Computed values

compound & system & functional & remark & result \\
\hline
5-fold site on the ScF$_3$(100) surface & reaction Sc(NH3)* + 3 F* → Sc vacancy + ScF3(NH3)(g) at a top Sc atom (originally bonded to 5 F), simulation cell with a 1.62 nm² cross-section parallel to the surface & RPBE//r²SCAN+rVV10 & not checked against measurements; the vacancy's form may be peculiar to r2SCAN+rVV10 & E$_{des}$ of the etch product 4.62 eV \\
*SiH$_4$ → *SiH$_3$ + *H on Mo(110) predosed with oxygen to 10.7 atoms nm⁻² & 1.12 nm² of surface per periodic cell & rev-vdW-DF2 & not checked against measurements; an adsorbed state may be short-lived; it may split as it lands; the layer rearranges into a lower form than its reference; the layer rearranges into a higher form than its reference, and a lower one may exist; the layer has a lower arrangement that the search missed & ΔE$_{rxn}$ (species adsorbed separately) -1.04 eV \\
bare (101) surface of anatase TiO$_2$ & reaction MoO2Cl* → MoO2* + Cl* (further dissociation; following MoO2Cl2 → MoO2Cl* + Cl*; the grafted Mo is bonded to two O of the surface), cell cross-section 1.16 nm² parallel to the surface & rev-vdW-DF2//r²SCAN+rVV10 & not checked against measurements & E$_{act}$ 0.98 eV; activation energy for the back reaction 0.90 eV \\
reaction Ru(C6H6)(chd)* → Ru(chd)* + C6H6* on Ru(10-15) & chd: 1,3-cyclohexadiene & rev-vdW-DF2 & this method missed its lab check; no saddle, as the path falls straight to the products & top of the proposed energy profile, referenced to the adsorbed reactant 0.12 eV; apparent activation energy along the proposed path, relative to the reactant in the gas phase -3.96 eV \\